Simulation summary

Within LC-ωPBE-D3(BJ)/SMD//B3LYP-D4, the breaking of the Si-N bond of the SiN_x model cluster Si(NH₂)F₂-N(SiH₃)₂ by the H₃PO₄/H₃O⁺ pair in water (3 further explicit waters, etchant at 1 mol/L, its parts already together, associative path) (remark: this method missed its lab check) is found to have a free energy of the pre-reaction complex with respect to the isolated reactants at 25 °C of 9.3 kJ/mol, a ΔG(INT1, adduct) at 25 °C relative to separated reactants of -25.7 kJ/mol, a free energy of the second transition state (formation of the Si–O bond) relative to the isolated reactants at 25 °C of -14.2 kJ/mol, a second-intermediate free energy referenced to the free reactants (adduct, 25 °C) of -33.3 kJ/mol, a ΔG(separated reactants → H-transfer TS3) at 25 °C of -10.8 kJ/mol and a Gibbs energy of the third reaction intermediate (adduct) minus the summed Gibbs energies of the individual reactants at 25 °C of -62.0 kJ/mol. the aqueous cleavage of the Si-O bond of Si(C₆H₅)(OH)₂-OSiH₃ (a cluster model of a low-k film or a silane's monolayer) by OH⁻ (3 further explicit waters, etchant at 1 mol/L, associative path) was studied in ωB97M-V/SMD//B3LYP-D4 (remark: this method missed its lab check), where its free energy of the pre-reaction complex with respect to the isolated reactants at 25 °C equals -12.1 kJ/mol, its ΔG‡(TS1) vs. separated reactants (Si–O formation, 25 °C) equals 31.0 kJ/mol, its G(adduct intermediate) − G(separated reactants) at 25 °C equals 8.0 kJ/mol, its ΔG of TS2 vs. separated reactants (Si–O cleavage, 25 °C) equals 28.8 kJ/mol and its G(product complex) − G(separated reactants) at 25 °C equals -13.4 kJ/mol. the aqueous In(OH)₂(H₂O)-OIn(OH)₂(H₂O) + H₃PO₄ reaction (In–O cleavage, In₂O₃ cluster model) (3 further explicit waters, etchant at 1 mol/L, a path on which the metal first binds the new group) was studied in ωB97M-V/SMD//B3LYP-D4 (remark: this method missed its lab check; includes the metal's uptake of water; the metal may hold too few waters; forms with a further bridge, which can be much lower, were left out), where its free energy of the pre-reaction complex with respect to the isolated reactants at 25 °C equals -96.0 kJ/mol, its ΔG‡(TS1) vs. separated reactants (In–O formation, 25 °C) equals -85.5 kJ/mol, its free energy of intermediate 1 (bond not yet cleaved, new ligand other than water bound to the metal) at 25 °C with respect to the separated reactants equals -126.2 kJ/mol, its Gibbs free energy of TS2 (In–O bond formation with H transfer) relative to the separated reactants at 25 °C equals -105.9 kJ/mol, its Gibbs energy of the 2nd intermediate with respect to the infinitely separated reactants at 25 °C (bond retained, new group other than water coordinated to the metal) equals -119.0 kJ/mol and its ΔG(TS3, In–O cleavage) vs. separated reactants at 25 °C equals -80.2 kJ/mol. the aqueous Si(OH)₃-Ge(GeH₃)₃ + HF reaction (Si–Ge cleavage, SiGe cluster model) (3 further explicit waters, etchant at 1 mol/L, associative path) was studied in ωB97M-V/SMD//B3LYP-D4 (remark: this method missed its lab check), where its free energy of the pre-reaction complex with respect to the isolated reactants at 25 °C equals 12.1 kJ/mol, its free energy of TS1 with respect to the isolated reactants at 25 °C (Si–F formation with 2 H transfers) equals 48.3 kJ/mol, its ΔG(INT1, adduct) at 25 °C relative to separated reactants equals 43.8 kJ/mol, its ΔG of TS2 vs. separated reactants (Si–Ge cleavage, 25 °C) equals 45.6 kJ/mol, its ΔG of the second intermediate vs. separated reactants (bond broken, new group bound to the center, 25 °C) equals 23.7 kJ/mol and its ΔG(separated reactants → H-transfer TS3) at 25 °C equals 23.7 kJ/mol.